Crystal & Symmetry & System & Method & Remark & Result \\
\hline
wurtzite GaN & P63mc & In on Ga's site next to a vacancy of Ga, charge -1, spin 1, about Cs symmetry, nucleus: N with 3 Ga at 1.92 to 1.93 Å, with the most spin, mean of 2 alike & DD-PBE0 on HSE06 geometries & - & a$_{iso}$(¹⁴N) 17.4 MHz; nitrogen-14 anisotropic hyperfine parameter (A∥ − a)/2 18.4 MHz; ¹⁴N quadrupole coupling constant e²qQ/h 3.77 MHz; Voronoi spin population of the atom 0.802 electrons \\
wurtzite AlN & P6$_{3}$mc & hydrogen–hafnium complex (H$_{i}$–Hf$_{Al}$), charge +1, spin 1/2, about Cs symmetry, nucleus: N with 4 Al at 1.90 to 1.92 Å and 1 H at 2.05 Å, 2.05 Å from the atom with the most spin, mean of 2 alike & r2SCAN on HSE06 geometries & this charge is never the stable one; in a test radical the isotropic part was over 25% off the all-electron value & a$_{iso}$(¹⁴N) 15.3 MHz; nitrogen-14 anisotropic hyperfine parameter (A∥ − a)/2 4.77 MHz \\
h-BN & P63/mmc & Be on B's site next to N on B's site, at the measured lattice, charge 0, spin 1/2, about Cs symmetry, nucleus: N with 1 N at 1.34 Å, 1 B at 1.45 Å and 1 Be at 1.59 Å, 1.34 Å from the atom with the most spin & r2SCAN on HSE06 geometries & in a test radical the isotropic part was over 25% off the all-electron value & a$_{iso}$(¹⁴N) 6.45 MHz; nitrogen-14 anisotropic hyperfine parameter (A∥ − a)/2 9.66 MHz \\